Calculated properties

ordered Mg0.25Hg0.75Te (100) (space group Pmn2_1), Hg2Te2 termination above MgHgTe2, from the bulk band edges
functional: r²SCAN+rVV10
ionization potential: 5.2 eV

Cu2ZnSiTeS3 (space group Cm), phosphorus substitutional on silicon (PSi)
functional: r²SCAN with HSE06 band edges
PL FWHM (300 K, electron capture, initial charge +1): 0.38 eV

NiIrSe4 (space group P2/m)
functional: r²SCAN+rVV10
E_exf: 40.8 meV/Å²
layer exfoliation energy (ΔE_exf): 155 meV/atom
monolayer density of states at the Fermi level: 0.45 per eV per atom
work function of the layer: 5.44 eV
layer thickness between outermost atomic planes: 2.72 angstrom

Y4Zr3O12 (01-1) (space group P-1), 2 O termination above O
functional: r²SCAN
offset of occupied surface levels above the VB edge: 0.58 eV
isotropic part of the surface stress tensor (positive for tension): 2.4 N/m

Ir3Ge (space group I4/mcm), (001) surface, ending in IrGe over 2 Ir and, on the other side, ending in 2 Ir over IrGe
functional: r²SCAN
average surface energy: 2.39 J m⁻²
mean tensile surface stress averaged over in-plane directions: 3.3 N/m

HfSiO4 (space group I41/amd), N on O's site next to a vacancy of O
functional: PBE0
charge-state transition level (+3/+2) referenced to the VBM: 1.31 eV
charge-state transition level (+2/+1) referenced to the VBM: 2.31 eV
charge-state transition level (+1/-1) referenced to the VBM: 4.15 eV
charge-state transition level (-1/-3) referenced to the VBM: 7.14 eV

ZnO, gallium–copper defect pair (GaZn–CuZn)
functional: HSE06
charge-state transition level (+1/0) referenced to the VBM: 2.29 eV
charge-state transition level (+1/0) under the CBM: 0.24 eV

MnPdO4 (space group C2/m)
functional: HSE06
calculated monolayer bandgap Eg: 3.31 eV

Ag2HgSiS4 (101) (space group I-42m), a half layer of Hg termination above S
functional: r²SCAN
average surface energy: 0.32 J m⁻²
mean tensile surface stress averaged over in-plane directions: -0.1 N/m

CaBi2Ta2O9 (space group Cmc21), Dy on Ca's site, in the growth that favours it most
functional: r²SCAN with HSE06 band edges
remark: further charges may be stable
formation energy with the Fermi level at midgap: -0.49 eV

ZnAlPSe (space group R3m), selenium monovacancy (VSe), at the defect's most favorable μ limit
functional: r²SCAN with HSE06 band edges
remark: further charges may be stable
formation energy with the Fermi level at midgap: 2.28 eV

Ti3Pt4Bi2Sb2 (space group I-42m), (101) surface, ending in half a plane of Bi over Pt, from the bulk band edges
functional: r²SCAN
electron affinity: 3.8 eV